Sr3MgSn3 (space group No. 59), (001) face
functional: DFT (r2SCAN)
remark: on the second side of (001), N next to Sr, H to Sn and Sr
E_a(NH3(g) dissociative adsorption, r2SCAN): 0.41 eV
r2SCAN activation energy for dissociation of adsorbed NH3: 1.11 eV
r2SCAN TS energy for NH3 dissociation relative to the gas-phase molecule and clean surface: 0.408 eV

Ti3NbIn2 (space group Cmmm), (010) surface
functional: DFT (r2SCAN)
remark: on the Ti2NbIn side of (010), with the saddle 0.60 eV below the gas
E_a(NH3(g) dissociative adsorption, r2SCAN): 0.00 eV

InZr3N2 (space group No. 194), (10-10) face
functional: DFT (r2SCAN)
remark: on (10−10), with the saddle 0.12 eV below the gas
E_a(NH3(g) dissociative adsorption, r2SCAN): 0.00 eV

cubic SrVO3 (space group Pm-3m), (100) surface
functional: DFT (r2SCAN)
remark: on the VO2 side of (100), with the saddle 0.34 eV below the gas
E_a(NH3(g) dissociative adsorption, r2SCAN): 0.00 eV

Ti2ZnN (space group Cmcm), (150) surface
functional: DFT (r2SCAN)
remark: on (150), with the saddle 0.21 eV below the gas
E_a(NH3(g) dissociative adsorption, r2SCAN): 0.00 eV

CaNiIn4 (space group Pmma), (001) surface
functional: DFT (r2SCAN)
remark: on (001), N next to Ca, H to Ca and In
E_a(NH3(g) dissociative adsorption, r2SCAN): 0.31 eV
r2SCAN activation energy for dissociation of adsorbed NH3: 1.23 eV
r2SCAN TS energy for NH3 dissociation relative to the gas-phase molecule and clean surface: 0.311 eV

ErCoSi (space group No. 62), (101) face
functional: DFT (r2SCAN)
remark: on (101), with the saddle 0.51 eV below the gas
E_a(NH3(g) dissociative adsorption, r2SCAN): 0.00 eV

Sc4Sb3 (space group No. 220), (100) face
functional: DFT (r2SCAN)
remark: on the second side of (100), with the saddle 0.59 eV below the gas
E_a(NH3(g) dissociative adsorption, r2SCAN): 0.00 eV